SrAu2S4O16 [No. 15]
functional: r2SCAN shifted to the HSE06 gap
direct optical absorption onset E_onset at 1 μm⁻¹: 3.73 eV
calculated absorption threshold measured from the band-gap energy: 0.22 eV
direct optical absorption onset E_onset at 10 μm⁻¹: 4.10 eV
direct optical absorption coefficient α at λ = 589 nm: 0.00 per μm
ideal PCE at 0.5 μm absorber thickness (direct transitions only): 0.5 %